## adsorbate-free buckled-dimer Si(100)-p(2×2) surface, one impact of a neutral 25 eV Ne atom, perpendicular impact, aimed 1.79 Å laterally from a surface Si atom at the very top and 0.84 Å from a deeper Si atom 1.4 Å beneath the top, 0 K slab
r2SCAN molecular dynamics results
remark: one trajectory, not a mean
kinetic energy of the atoms remaining in or on the target in the last MD frame (562 fs): 6.30 eV
rise in the system's potential energy when the run ends at 562 fs: 6.85 eV
E_diss (damping into the surrounding solid, end of the 562 fs run): 8.93 eV

## initially bare monoclinic HfO2(-111), after adding 10.7 HF per nm², one impact of a neutral 50 eV Ar atom, 0 K slab, normal-incidence trajectory whose line lies 1.26 Å from H 0.3 Å under the top and 1.79 Å from F 0.2 Å under the top
r2SCAN molecular dynamics results
remark: the total energy wasn't well conserved; one trajectory, not a mean
kinetic energy of the atoms remaining in or on the target in the last MD frame (294 fs): 11.89 eV
rise in the system's potential energy when the run ends at 294 fs: 16.58 eV
E_diss (damping into the surrounding solid, end of the 294 fs run): 9.74 eV